{"formula": "TaPt", "sg": "P4/mmm", "case": "(101) surface, 9.2 Å film", "xc": "PBEsol", "surface energy σ [J/m2]": 2.46}
{"formula": "orthorhombic PtSnS(100) slab", "sg": "Pca21, No. 29", "case": "6.1 Å slab", "xc": "SevenNet-0 (machine-learned potential)", "surface energy σ [J/m2]": 0.40}
{"formula": "monoclinic FeCr2Se4(110) slab", "sg": "C2/m, No. 12", "case": "10.2 Å slab", "xc": "LDA", "remark": "doubtful: it includes the strain energy of another functional's geometry", "surface energy σ [J/m2]": 0.99}
{"formula": "TlCdBr3", "sg": "Pnma", "case": "(001) surface, 15.2 Å film", "xc": "r²SCAN", "surface energy σ [J/m2]": 0.12}